Simulation summary

HISS predicts that the F_O defect in a-In-Ga-Zn-O with a cation ratio of In:Ga:Zn = 5:1:6 (at an O site originally bonded to Zn at 1.94 Å, Zn at 1.97 Å, Zn at 2.03 Å, In at 2.10 Å) (remark: a learned potential made the glass; not checked against measurements; one site in one model) has a Fermi level, counted upwards from the conduction band minimum, at which the ion takes two electrons and parts into a neutral O vacancy and a distant ion (charge +1) of 0.73 eV. r2SCAN-D4/SMD//B3LYP-D4 predicts that the reaction of HF with Hf(OH)3–OHf(OH)3 (model compound for HfO2) that cleaves the Hf–O linkage in aqueous solution (1 further explicit water, etchant at 1 mol/L, a path on which the metal first binds the new group) (remark: this method missed its lab check; the metal has fewer neighbors than in many solids, so may react far more easily than its film; the metal may hold too few waters; ωB97M-V's barriers on metals are below measured ones; forms with a further bridge, which can be much lower, were left out) has an activation free energy at 25 °C (largest rise from the reactants or any earlier minimum) of 64.4 kJ/mol and a decadic logarithm of the Eyring–Polanyi rate per bond in s⁻¹ at 25 °C with etchant at 1 mol dm⁻³ of 1.5. PBEsol on HSE06 geometries gives the complex formed by gallium incorporated on the aluminum sublattice and nitrogen incorporated on the oxygen sublattice in corundum (aluminium oxide) (charge 0, spin 1/2, about C1 symmetry, nucleus: Ga with 1 N at 1.89 Å and 5 O at 1.90 to 2.09 Å, part of the defect, 1.89 Å from the atom with the most spin) a ⁶⁹Ga quadrupole coupling constant of -24.1 MHz and a spin density integrated over the atom's Voronoi cell of 0.004 electrons. r2SCAN+rVV10 predicts that the band of the wag of SiH2 bonded to Cl and Ge (one mode per cell) at the reacting site after the step SiH2Cl2(g) → SiH2Cl* + Cl* (at neighbouring atoms of two dimers in one row (bare Ge and bare Ge)) on H/Si(001)-(2×1) (fully covered apart from the reacting sites) (2.4 nm² cell) (remark: not checked against measurements; the product may have lower forms) has an IIR per cell (E ⊥ surface) of 86 km/mol. HISS predicts that interstitial H near the a-La2O3/a-SiO2 interface (5.5 Å into the amorphous La2O3 from interface 1, bonded to 1 La + 1 O at charge +2, bonded to 4 La at charge -1) (remark: one site in one model; includes a wider rearrangement of the stack; the H stays a proton, with its electrons on the stack's own atoms; not converged with the cell's size; its depth differs with its charge; the same calculation in HSE06 missed its lab check) has an effective correlation energy U for defect charge q = +1 of 4.53 eV and an effective correlation energy U for defect charge q = 0 of -2.44 eV. DFT (r2SCAN) gives an O atom (bonded to 3 In; 3.75 Å from the defect) at interstitial H (charge -1; as a hydroxyl; nearest metals In at 2.3 Å, In at 2.4 Å, In at 2.7 Å, In at 2.9 Å and In at 2.9 Å) in amorphous In-Ga-O with In:Ga = 3:1 (remark: such values missed their lab check; a learned potential made the glass; metals trap two of the electrons, and in HSE06 such forms are almost never as stable as charge +1) a C_Q(¹⁷O) of 5.12 MHz and a ηQ of 0.26. r2SCAN on HSE06 geometries predicts that the complex formed by carbon incorporated on the oxygen sublattice and chlorine incorporated on the oxygen sublattice in monoclinic zirconium oxide (P2_1/c) (charge -2, spin 1/2, on the O site with 4 Zr at a mean 2.21 Å and the O site with 3 Zr at a mean 2.09 Å, about C1 symmetry, nucleus: Zr with 6 O at 2.11 to 2.28 Å and 1 Cl at 2.41 Å, with the most spin) has a spin density integrated over the atom's Voronoi cell of 0.348 electrons. DFT (r2SCAN) predicts that the recoil ejection of ZnBr from the surface of a-InGaZnO4 with each replaced O exchanged for 2 Br, 0.9 per nm², starting from the bare surface (kick along the outward normal to the group ZnBr as a whole with ligands that it shared with its neighbours, which has 2 Zn-O, 1 Zn-Br and 1 Br-Zn bonds to the surface and whose Zn lies 1.53 Å below the highest atom, 1.16 nm² cell at 0 K) (remark: a learned potential made the glass) has an average Bader charge on the bonded Br neighbours prior to recoil of -0.53 e, an average Bader charge on the bonded O neighbours prior to recoil of -1.27 e and an average Bader charge on the bonded Zn neighbours prior to recoil of 1.23 e. optB88-vdW//rev-vdW-DF2 gives SiH2Cl2* dissociation into SiHCl2* and H* on Si-terminated NbSi2(10-12) with 5.2 preadsorbed I atoms per nm² (1.53 nm² cell) (remark: the same calculation in rev-vdW-DF2 missed its lab check on clean surfaces' barriers; the layer rearranges into a higher form than its reference, and a lower one may exist; the barrier may be far too high, as the top wasn't joined to the reactant; any barrier to entering the layer is left out; no saddle, as the path falls straight to the products) an E_max of the proposed path vs. gas-phase reactant of -0.12 eV. hybrid DFT (HSE06) gives a vacancy of O next to a vacancy of Si in ZrSiO4 (I41/amd) (charge -3, spin 1/2, about Cs symmetry, nucleus: Zr with 7 O at 2.14 to 2.30 Å, with the most spin) a spin density integrated over the atom's Voronoi cell of 0.515 electrons, a s-orbital spin population in the atom's PAW sphere of 0.052 electrons, a p-orbital spin population in the atom's PAW sphere of 0.008 electrons, a d-orbital spin population in the atom's PAW sphere of 0.279 electrons and a f-projected spin magnetization within the atom's PAW sphere of 0.001 electrons. RPBE-D3//r2SCAN+rVV10 gives trimethylgallium adsorbed on clean InAs(110) (coverage 0.64 per nm², intact) (remark: the same calculation in r2SCAN+rVV10 missed its lab check) an adsorption energy (negative if bound) of -0.78 eV. hybrid DFT (HSE06) predicts that sulfur incorporated on the oxygen sublattice in ordered Hf0.5Zr0.5O2 (Pc) (polar orthorhombic phase, Hf and Zr in alternate (001) planes, charge -1, spin 1/2, on the O site with 1 Hf and 2 Zr at a mean 2.11 Å, about C1 symmetry, nucleus: S with 2 Zr at 2.37 to 2.41 Å, 2 Hf at 2.47 to 3.00 Å and 2 O at 2.62 to 2.72 Å, part of the defect, 2.37 Å from the atom with the most spin) (remark: the isotropic part lacks core polarization) has an isotropic component of the sulfur-33 hyperfine interaction of -3.95 MHz and a ³³S axial hyperfine coupling constant b (where A∥ = a + 2b) of -0.22 MHz. rev-vdW-DF2 gives C2H5 on C2H5-precovered Ru(0001) (precoverage 4.9 nm⁻²) (1.02 nm² cell) (remark: this method missed its lab check on clean surfaces; the layer has a lower arrangement that the search missed) a ΔEf [CH4(g)/H2(g) reference] of 1.13 eV and a coverage-induced change in adsorption energy from the clean surface (positive if weaker) of 0.39 eV. LAK on r2SCAN geometries gives a Zn atom (bonded to 3 O; to 4 O without the defect; 1.70 Å from the defect) at an O vacancy with one H 3.0 Å away (charge -1; as H on metal; the missing O was bonded to 1 Ga and 2 Zn; the metals nearest to the vacant site are Ga at 1.6 Å, Zn at 1.7 Å, Zn at 2.0 Å, Zn at 3.0 Å and Zn at 3.2 Å) in amorphous indium gallium zinc oxide with an atomic ratio of In:Ga:Zn = 5:1:3 (remark: such values missed their lab check; a learned potential made the glass; it may ionize in a larger cell; metals trap two of the electrons, and in HSE06 such forms are almost never as stable as charge +1) a C_Q(⁶⁷Zn) of -10.5 MHz. detailed balance with unit sticking on optB88-vdW//rev-vdW-DF2 gives cyclo-[C(CH2CH3)CH2CH2CH2CH] on Al-terminated NiAl(100) (remark: the same calculation in rev-vdW-DF2 missed its lab check on binding energies) a log10(k_des/s⁻¹) at 200 °C of -1.0, a log10(k_des/s⁻¹) at 300 °C of 2.4 and a log10(k_des/s⁻¹) at 400 °C of 4.7. r2SCAN+rVV10 gives the reaction Sn-O + HF → Sn-F + H-O of one molecule with one Sn-O bond in amorphous ZnSnO3 network (at one 2.04 Å bond picked as typical, with the attacked Sn bonded to 6 O, and the leaving O to 2 Sn and 1 Zn at angles of 127° and 128° to the bond, before the molecule comes) (remark: a learned potential made the glass) a q_Bader(attacked Sn) of 2.52 e and a Bader charge of the leaving oxygen of -1.26 e. B3LYP-D4/C-PCM with no outer waters predicts that the water-solvated [Ba(C4H4O6)(H2O)6] complex (distorted tricapped trigonal prismatic, singlet, ligand bound by 2 alcohol OH and 1 carboxyl O, protonated at coordinated alcohol O ×2; ligand, in any protonation state: L-tartrate) has a Ba-O(carboxy) bond length of 2.770 angstrom, a shortest bond length from Ba to the ligand's alcohol OH of 2.822 Å, a longest bond length from Ba to the ligand's alcohol OH of 2.940 Å, a shortest Ba–O(water) distance of 2.817 angstrom and a maximum Ba–O(water) bond length of 2.911 angstrom. HSE06 ΔSCF on r2SCAN+rVV10 geometries gives a C atom (in C2H6ClSi; bonded to 3 H and Si; one of 2 alike) of reacted SiMe2Cl2 (split into C2H6ClSi (on O) and Cl (on Hf)) on OH-terminated amorphous HfO2 (6.7 OH nm⁻²) (coverage 0.84 per nm²) (remark: its lab check passed, but had no case like this; one small patch, and a learned potential made the glass; other products may be lower) a BE(C 1s) relative to E_vac of the surface prior to adsorption (single-line experimental calibration) of 288.87 eV. HISS predicts that the hydrogen interstitial in sphalerite zinc telluride (net spin 1 μB at charge 0 and 0 μB at charge -1) (remark: one charge is never the lowest (negative U); from an extrapolated curve; such values missed their lab check) has a structural relaxation energy of the q = 0 state from the atomic positions of the q = -1 state of 1.24 eV. harmonic transition-state theory on RPBE//rev-vdW-DF2 predicts that the reaction Rh(C2H4)2(acac)* → Rh(CH3C(O)CHC(CH2)O)(C2H4)2* + H* on Rh(100) (acac: acetylacetonate) has a log₁₀ of the forward rate constant kf (s⁻¹) at 200 °C of 6.6, a log₁₀ of the forward rate constant kf (s⁻¹) at 300 °C of 7.7, a log₁₀ of the forward rate constant kf (s⁻¹) at 400 °C of 8.5, a log10(k_rev/s⁻¹) at 300 °C, per site at unit coverages of 2.1 and a log10 of the reactive sticking coefficient at 300 °C of -11.2. DFT-PBEsol gives diffusion of the interstitial Al along the Σ5 (210)[001] symmetric tilt grain boundary in rock-salt TiN (remark: not checked against measurements) a diffusion barrier along [001] of 0.42 eV. LDA on r2SCAN+rVV10 geometries predicts that an orthorhombic (Pca2_1) HfO2(111) ferroelectric capacitor with Re(0001) electrodes at zero bias (6 cation planes thick, hcp Re strained to fit the film, abrupt single-domain model, polarization counted from cubic fluorite) (remark: not checked against measurements) has an out-of-plane electric field in the film (negative when opposite to the polarization) of 1.2 MV/cm. r2SCAN on r2SCAN+rVV10 geometries predicts that a Zn atom (in CH2Zn; bonded to C, and to O of the surface) of the adsorbed product of the step O-ZnMe* + H → O-Zn(CH2)* + H2 (earlier: ZnMe2 binds at O-H and loses Me as CH4) on (101)-oriented α-cristobalite SiO2 with a single-silanol surface concentration of 4.9 × 10¹⁴ cm⁻² (coverage 0.61 per nm²) (remark: the product may have lower forms) has a ground-state Bader charge of Zn of 1.06 e, a net Bader charge of the core-ionized zinc atom, core-hole charge included of 1.66 e and a screening electrons gained by the adsorbate with the core hole (Bader count, which overstates charge transfer) of 0.21. HSE06 on r2SCAN geometries predicts that an O atom (bonded to 2 In and 2 Zn; 3.02 Å from the defect) at an O vacancy (charge 0; the missing O was bonded to 1 Ga and 3 Zn; nearest metals Zn at 1.2 Å, Ga at 1.9 Å, Zn at 2.3 Å, Zn at 2.6 Å and Zn at 3.6 Å) in amorphous indium gallium zinc oxide with an atomic ratio of In:Ga:Zn = 2:1:2 (remark: such values missed their lab check; a learned potential made the glass) has a C_Q(¹⁷O) of 3.73 MHz.